First-principles data

Q: What does r²SCAN give for the Ta2Ru3Al (101) surface [#123] (5.9 Å thin film)?
A: The mean distance to the closest neighbouring atom is 2.494 angstrom, the film thickness measured between the outermost atomic centers is 4.620 angstrom and the separation of the closest pair of atoms is 2.443 angstrom.

Task: estimate the HSE06 result for the (11-20) surface of Al5P3AsSb [R3m] (6.0 Å film).
Answer: mean distance to the closest neighbouring atom 2.390 angstrom, film thickness measured between the outermost atomic centers 4.993 angstrom and separation of the closest pair of atoms 2.318 angstrom

Task: estimate the PBEsol result for the Au3Sb2 (0001) surface [#164] (8.2 Å thin film).
Answer: mean distance to the closest neighbouring atom 2.745 angstrom, film thickness measured between the outermost atomic centers 6.647 angstrom and separation of the closest pair of atoms 2.721 angstrom

Task: estimate the r²SCAN result for the (11-20) surface of B2PSb [R3m] (6.9 Å film).
Answer: mean distance to the closest neighbouring atom 2.004 angstrom, film thickness measured between the outermost atomic centers 6.068 angstrom and separation of the closest pair of atoms 1.907 angstrom

Q: What does PBEsol give for a (001) film of SrZn (about 12 Å thick, with Cd for the outermost Zn)?
A: The mean distance to the closest neighbouring atom is 2.962 angstrom, the thickness between the outermost atoms is 10.80 angstrom and the distance from a substituent to the closest unsubstituted atom of the slab is 2.699 angstrom.

Task: estimate the r²SCAN result for the AuAg (001) surface [#51] (20.0 Å thin film).
Answer: mean distance to the closest neighbouring atom 2.848 angstrom, film thickness measured between the outermost atomic centers 18.32 angstrom and separation of the closest pair of atoms 2.828 angstrom

Q: What does r²SCAN give for the Ti2VSi3 (010) surface [#38] (3.7 Å thin film)?
A: The mean distance to the closest neighbouring atom is 2.515 angstrom, the film thickness measured between the outermost atomic centers is 1.979 angstrom and the separation of the closest pair of atoms is 2.493 angstrom.

Q: What does r²SCAN give for the Pd7Au5 (100) surface [#12] (12.8 Å thin film)?
A: The mean distance to the closest neighbouring atom is 2.792 angstrom, the film thickness measured between the outermost atomic centers is 11.41 angstrom and the separation of the closest pair of atoms is 2.776 angstrom.

Q: What does HSE06 give for the (010) surface of Ca2CdAs2 [Cmc21] (16.2 Å film)?
A: The mean distance to the closest neighbouring atom is 2.783 angstrom, the film thickness measured between the outermost atomic centers is 14.27 angstrom and the separation of the closest pair of atoms is 2.611 angstrom.

Task: estimate the r²SCAN result for the CaLaPd4Ga2 (11-20) surface [#187] (10.9 Å thin film).
Answer: mean distance to the closest neighbouring atom 2.659 angstrom, film thickness measured between the outermost atomic centers 9.049 angstrom and separation of the closest pair of atoms 2.519 angstrom

Task: estimate the r²SCAN result for the Ca2Cu3O5 (100) surface [#65] (3.8 Å thin film).
Answer: mean distance to the closest neighbouring atom 1.960 angstrom, film thickness measured between the outermost atomic centers 2.338 angstrom and separation of the closest pair of atoms 1.853 angstrom

Task: estimate the r²SCAN result for the Ag4TeSe5 (110) surface [#87] (18.5 Å thin film).
Answer: mean distance to the closest neighbouring atom 2.715 angstrom, film thickness measured between the outermost atomic centers 17.23 angstrom and separation of the closest pair of atoms 2.617 angstrom

Task: estimate the PBEsol result for the Ta5Co (100) surface [#12] (4.8 Å thin film).
Answer: mean distance to the closest neighbouring atom 2.603 angstrom, film thickness measured between the outermost atomic centers 2.752 angstrom and separation of the closest pair of atoms 2.579 angstrom

Task: estimate the r²SCAN result for the Mg3La3Au2In (10-10) surface [#189] (13.1 Å thin film).
Answer: mean distance to the closest neighbouring atom 2.949 angstrom, film thickness measured between the outermost atomic centers 12.07 angstrom and separation of the closest pair of atoms 2.763 angstrom

Q: What does r²SCAN give for the VB3 (11-20) surface [#166] (5.8 Å thin film)?
A: The mean distance to the closest neighbouring atom is 1.811 angstrom, the film thickness measured between the outermost atomic centers is 4.515 angstrom and the separation of the closest pair of atoms is 1.648 angstrom.

Q: What does r²SCAN give for the YNiAl3 (010) surface [#62] (4.0 Å thin film)?
A: The mean distance to the closest neighbouring atom is 2.500 angstrom, the film thickness measured between the outermost atomic centers is 2.598 angstrom and the separation of the closest pair of atoms is 2.418 angstrom.